crystal	space group	system	theory	electron affinity (EA) [eV]
AgTlS	No. 62	(010) slab, thickness t = 6.5 Å	DFT (PBEsol)	4.02